Calculated properties

Crystal & Symmetry & System & Theory & Remark & Result \\
\hline
AlS & P6$_3$/mmc & at 3 GPa & optPBE-vdW & without LO-TO splitting & top optical phonon 505 cm⁻¹ \\
tetragonal ordered Cs₀.₅RbK₀.₅S & No. 115 & under uniaxial strain of +2.4% in the [100] direction & HSE06 & - & computed band gap 2.84 eV \\
AlGaTe$_3$ & P2$_1$/m & - & HSE06+D3(BJ) & doubtful & hole mass (harmonic mean over directions) 0.424 m_e \\
CuZn2AlS4 & I-42m & - & PBEsol & - & mean electronic relative permittivity 6.517; long-wavelength refractive index (mean over directions) 2.553; birefringence (extraordinary less ordinary index) -0.007 \\
FeNiP & P$\bar{6}$2m & +5.4% shear strain between [11-20] and [0001] & LDA & - & density of states within about 0.2 eV of the Fermi level 0.726 states/eV per atom; spin polarisation near the Fermi level -65.86 %; largest spin moment on one atom 1.296 μB \\
CdInPSe & R3m & - & PET-MAD-S 1.6 (machine-learned potential) & - & lowest optical phonon at the zone centre (negative if imaginary) 42.67 cm⁻¹ \\
Pb$_5$Ge$_4$Si$_3$ & P3m1 & - & vdW-DF-cx & - & density of states within about 0.4 eV of the Fermi level 0.299 states/eV per atom \\
Al$_3$P$_2$As & Imm2 & - & r2SCAN+D3(BJ) & doubtful: it includes the strain energy of another functional's geometry & energy of formation -0.69 eV per atom \\
W2RuCu & Cmmm & - & SOGGA11 & - & volume 14.7 Å³ per atom \\
CrTiSiC$_3$ & P3m1 & - & PBEsol & - & net moment 0.28 μB per atom \\
ordered Sr$_3$Al$_2$As$_{0.5}$P$_{3.5}$ & P1 & - & PBEsol & - & volume 24.5 Å³ per atom \\
Sr2PbS4 & P21/m & - & r2SCAN+rVV10 & - & mean electron mass 0.44 electron masses \\
KO$_8$ & I4mm & - & HISS & - & density of states within about 0.2 eV of the Fermi level 0.378 states/eV per atom \\
AgInSn & P2/m & - & PET-MAD-S 1.6 (machine-learned potential) & without LO-TO splitting & top optical phonon 141 cm⁻¹ \\
HfPd$_6$Cd & P4/mmm & - & PBEsol & - & density of states within about 0.2 eV of the Fermi level 0.743 states/eV per atom; shear modulus (Hill average) 64.26 GPa; Young's modulus (Hill average) 172.2 GPa; elastic constant C11 228.0 GPa; elastic constant C12 160.6 GPa; elastic constant C13 153.2 GPa \\
HgCd$_2$Te$_3$ & Pmn2$_1$ & on the lattice of PbCd2Te3 & HSE06 & - & computed smallest direct gap 1.508 eV \\